{"compound": "free-standing (001) slab of polar orthorhombic (Pca21) HfO2 with 8 cation layers", "system": "polar axis c, with 1 × (F⁻ added on the positive face and O replaced by F on the negative face) per 26 Å² cell", "method": "r2SCAN+rVV10", "remark": "not checked against measurements", "mean bond length of O bound to 4 cations (at the polarization's positive face) [Å]": 2.18, "mean Bader charge of O bound to 4 cations (at the polarization's positive face) [e]": -1.35}
{"compound": "a free-standing (001) film of 6 cation layers cut from monoclinic (P21/c) Hf0.5Zr0.5O2", "system": "Hf and Zr in alternate planes, with 2 HCl taken up on each face per 27 Å² cell", "method": "r2SCAN+rVV10", "remark": "not checked against measurements; sensitive to the arrangement of H", "mean bond length of O bound to 4 cations (at the face with the lower vacuum level) [Å]": 2.23, "mean Bader charge of O bound to 4 cations (at the face with the lower vacuum level) [e]": -1.36, "mean bond length of OH bound to 2 cations (at the face with the lower vacuum level) [Å]": 2.06, "mean Bader charge of OH bound to 2 cations (at the face with the lower vacuum level) [e]": -0.65}